Formula  Space group  Case  Method  Remark  Result
InGaZnO₄  P2/m, #10  complex of a native oxygen interstitial and an aluminum-on-gallium substitution, Ga and Zn ordered in rows, charge 0, on the O site with 1 Ga at 1.94 Å and 3 In at 2.21 to 2.23 Å, atom: O with 1 Al at 1.84 Å, 2 Zn at 1.97 Å, 1 Ga at 2.01 Å and 1 O at 2.37 Å, 1.8 Å from the defect  HSE06 ΔSCF on r²SCAN geometries  such values missed their lab check  core-level O 1s binding-energy shift (relative to the same site in the perfect crystal) -0.05 eV; core-level O 1s binding-energy shift (relative to the mean over O's sites in the perfect crystal) 0.01 eV
NiTe  R3̄m, #166  relaxed using the r2SCAN functional  LAK + Boltzmann transport with a constant relaxation time  the same calculation in r2SCAN missed its lab check on Hall coefficients for a constant mean free path; without dispersion, so weakly bound layers or chains may lie too far apart  ordinary weak-field Hall coefficient at 295 K (negative if electron-like) (field along a) 1.49 ×10⁻¹⁰ m³/C; ordinary weak-field Hall coefficient at 295 K (negative if electron-like) (field along c) 2.85 ×10⁻¹⁰ m³/C; ordinary weak-field Hall coefficient at 295 K (negative if electron-like) (averaged over directions) 1.95 ×10⁻¹⁰ m³/C
a-SiO₂ between two TaN(001) contacts (4.0 extra O/nm²)  -  N atom (bonded to 6 Ta at 1.98 to 2.79 Å; 1.6 Å into the electrode from the electrode's outer plane) in a stack  PBEsol ΔSCF on r²SCAN geometries  atoms' shifts narrowly missed their lab check; one small model of the interface  core-level N 1s binding energy (from the Fermi level, calibrated to one measured line) 397.85 eV; core-level N 1s binding-energy shift (relative to the mean line inside the electrode) -0.47 eV; initial-state part of the N 1s shift (relative to the mean line inside the electrode) -0.62 eV; final-state (screening) part of the N 1s shift (relative to the mean line inside the electrode) 0.15 eV
the reaction CH3NC(CH3)(O)NCH3* → CH3NC(CH3)(O)NCH2* + H* on Co(0001)  -  -  RPBE//rev-vdW-DF2  -  activation barrier from the adsorbed reactant 0.70 eV
reaction SiCH3* → CH3* + Si* on Ru/Si-terminated CsCl-type RuSi(110)  -  -  harmonic transition-state theory on optB88-vdW//rev-vdW-DF2  the same calculation in rev-vdW-DF2 missed its lab check on barriers  log10 of the forward rate constant in s⁻¹ (200 °C) -2.8; log10 of the forward rate constant in s⁻¹ (300 °C) -0.2; log10 of the forward rate constant in s⁻¹ (400 °C) 1.6; log10 of the backward rate constant in s⁻¹ (300 °C, per site at unit coverages) 8.2
gas-phase reaction GaCl2(NMe2) → GaHCl2 + MeN=CH2  -  -  CCSD(T)//PBE0-D3(BJ)  not checked against measurements  activation enthalpy at 298 K (one step) 184.9 kJ/mol
NH₂/NH-terminated a-Si₃N₄ (4.3 NH₂ nm⁻², 4.3 NH nm⁻²)  -  C atom (bonded to 3 H and N; one of 6 alike) of intact adsorbed ZrCp(NMe2)3, surface concentration Γ = 0.86 nm⁻²  r²SCAN ΔSCF on r²SCAN+rVV10 geometries  its lab check passed, but had no case like this; one small patch, and a learned potential made the glass; the surface is metastable, as it has a lower form; partly dissociated, with a bond stretched by over 18%; a bond of the surface opens  core-level C 1s binding energy (from the vacuum level of the adsorbate-free surface, calibrated to one measured line) 290.24 eV
bixbyite In2O3  Ia-3  N on O's site next to a vacancy of O, charge +1  DFT-r2SCAN  such values missed their lab check, which had only other elements  initial-state In 3d binding-energy shift from the perfect crystal (one atom 1.8 Å from the defect's centre, the lower in value of 2 sorts there) 0.35 eV; initial-state In 3d binding-energy shift from the perfect crystal (one atom 1.8 Å from the defect's centre, the higher in value of 2 sorts there) 0.52 eV; initial-state In 3d binding-energy shift from the perfect crystal (one atom 3.0 Å from the defect's centre) 0.21 eV; initial-state In 3d binding-energy shift from the perfect crystal (one atom 3.1 Å from the defect's centre) 0.14 eV; initial-state In 3d binding-energy shift from the perfect crystal (one atom 3.3 Å from the defect's centre) 0.79 eV; initial-state In 3d binding-energy shift from the perfect crystal (one atom 3.4 Å from the defect's centre) 0.90 eV
the reaction NH3* + O* → NH2* + OH* on W(110)  -  -  harmonic transition-state theory on r²SCAN+rVV10//rev-vdW-DF2  the same calculation in rev-vdW-DF2 missed its lab check on barriers  log10 of the backward rate constant in s⁻¹ (300 °C, per site at unit coverages) 8.3
CoSi2  Fm-3m  free-standing 3.01 nm thick (110) film, 16 atomic layers, 300 K, current along [001]  PBEsol on rescaled r²SCAN geometries  not checked against measurements  ballistic conductance per width (Fermi level shifted by -0.2 eV) 21.1 G₀/nm; ballistic conductance per width (Fermi level shifted by -0.1 eV) 21.7 G₀/nm; ballistic conductance per width (Fermi level shifted by +0.1 eV) 21.6 G₀/nm; ballistic conductance per width (Fermi level shifted by +0.2 eV) 21.2 G₀/nm
CHF3 adsorbed on bare Mo(110)  -  coverage 0.89 per nm², intact  vdW-DF2  the same calculation in r2SCAN+rVV10 missed its lab check  adsorption energy (negative if bound) -0.17 eV
reaction Si2H6* → 2 SiH3* on Si-terminated ZrSi2(021) (axes c < a < b)  -  -  r²SCAN+rVV10//rev-vdW-DF2  the same calculation in rev-vdW-DF2 missed its lab check; DFT didn't follow the whole path  energy of the transition state relative to the gas-phase reactant -0.42 eV
Ru(0001) (clean surface)  -  pentakis(dimethylamido)tantalum adsorbed on a full inhibitor layer of bis(dimethylamino)dimethylsilane (bound by SiMe2(NMe2)2 → SiC6H17N2* + ½ H2; 1.9 per nm²), less one molecule per cell,, 10 Pa gas pressure, 1.57 nm² cell  transition-state theory on r²SCAN+rVV10  not checked against measurements; with estimated vibrations  log10 of the equilibrium fractional coverage by the intact molecule, ignoring reactions (250 °C) -4.6
4H-SiC  -  rhodium interstitial, lowest-energy configuration for each charge state  DD-r²SCAN  not checked against measurements  lowest principal value of the elastic dipole (positive if it expands the crystal) (charge 0) 21.1 eV; middle principal value of the elastic dipole (positive if it expands the crystal) (charge 0) 25.2 eV; highest principal value of the elastic dipole (positive if it expands the crystal) (charge 0) 33.0 eV
5-monolayer WS₂ film with AbA BaB AbA BaB AbA stacking order  -  site letters run upward through the stack, cations lowercase and anions uppercase  optB86b-vdW  not checked against measurements  spacing between the facing atomic planes of layers 1 and 2 (from the bottom) 3.076 Å; spacing between the facing atomic planes of layers 2 and 3 (from the bottom) 3.075 Å; spacing between the facing atomic planes of layers 3 and 4 (from the bottom) 3.075 Å; spacing between the facing atomic planes of layers 4 and 5 (from the bottom) 3.076 Å
amorphous oxide with a metal composition of In:Ga:Zn = 1:1:2  -  Zn atom (bonded to 4 O; 3.77 Å from the defect) at an O vacancy holding two H (charge +2; as one H on metal and a hydroxyl; the missing O was bonded to 2 In and 2 Zn; nearest metals In at 2.0 Å, Zn at 2.5 Å, In at 2.8 Å, Zn at 3.1 Å and Zn at 3.5 Å)  DFT-r2SCAN  not checked against measurements; a learned potential made the glass; without the cell's charged background, about 0.2 eV higher per unit of positive charge; with the core hole its sign may differ  initial-state Zn 1s binding-energy shift (relative to its element's mean in the defect-free film) 0.23 eV; initial-state Zn 1s binding-energy shift (relative to the same atom without the defect) 0.36 eV
gaseous GeMe2F2  -  name: difluorodimethylgermane  ωB97M-V//ωB97X-D3(BJ)  the ion is at best metastable  Ge 4p share of the extra electron's orbital in the relaxed anion 44 %; Ge 4s share of the extra electron's orbital in the relaxed anion 21 %; F 2p share of the extra electron's orbital in the relaxed anion 18 %; C 2p share of the extra electron's orbital in the relaxed anion 6 %; H 1s share of the extra electron's orbital in the relaxed anion 5 %; share of the extra electron's orbital in the relaxed anion that lies outside the free atoms' occupied shells 4 %
gaseous BH(NMe3)  -  name: hydrido(trimethylamine)boron  ωB97M-V//ωB97X-D3(BJ)  a ground state's spin is unsure  B 2p share of the orbital emptied by vertical ionization 54 %; B 2s share of the orbital emptied by vertical ionization 31 %; H 1s share of the orbital emptied by vertical ionization 5 %; share of the orbital emptied by vertical ionization that lies outside the free atoms' occupied shells 5 %; root-mean-square radius of the orbital emptied by vertical ionization 1.5 Å
amorphous In-Ga-Zn oxide (In:Ga:Zn = 5:1:3)  -  O atom (bonded to 4 In; 2.63 Å from the defect) at interstitial H (charge -1; as H on metal; nearest metals In at 1.9 Å, In at 1.9 Å, In at 2.5 Å, In at 2.8 Å and Zn at 3.3 Å)  HSE06 on r²SCAN geometries  such values missed their lab check; a learned potential made the glass; usually not the lowest form at this charge  quadrupole coupling C_Q of ¹⁷O -2.27 MHz
gas-phase dissociative electron attachment e⁻ + CH2=CMeCOOMe → CH3OCO⁻ + CH3CCH2  -  parent molecule: methyl methacrylate  CCSD(T)//ωB97X-D3(BJ)  not checked against measurements  thermochemical threshold energy at 0 K 3.03 eV
amorphous oxide with a metal composition of In:Ga:Zn = 2:2:1  -  In atom (bonded to 5 O at 2.08 to 2.58 Å), pristine, quenched model 5  HSE06 on r²SCAN geometries  such values missed their lab check, which had only other elements; a learned potential made the glass  quadrupole coupling C_Q of ¹¹⁵In -207 MHz
gas-phase reaction Si(CH3)3(OC(CF3)(CHC(CF3)(O))) → Hhfac + Si(CH2)(CH3)2  -  Hhfac: hexafluoroacetylacetone (enol)  RPBE//ωB97M-V  the same calculation in ωB97M-V missed its lab check on main-group barriers  activation enthalpy at 298 K (one step) 248.4 kJ/mol
surface of dried amorphous SiO₂, with exposed Si atoms under strain and 1.4 free OH per square nanometre  -  C atom (bonded to 3 H and C; 0.9 Å above the adsorbate-free surface's top heavy atom) of intact adsorbed iPrOH, surface concentration Γ = 0.69 nm⁻²  HSE06 ΔSCF on r²SCAN+rVV10 geometries  its lab check passed, but had no case like this; one small patch, and a learned potential made the glass; the surface is metastable, as it has a lower form; at best metastable, as a reacted form is lower  core-level C 1s binding energy (from the vacuum level of the adsorbate-free surface, calibrated to one measured line) 291.26 eV
dissociative ionization of gaseous MoBr(CO)₄ into Mo(CO)₄ + Br⁺ + 2 e⁻ by electron impact  -  -  r²SCAN-D4//ωB97X-D3(BJ)  not checked against measurements  thermochemical threshold energy at 0 K 14.40 eV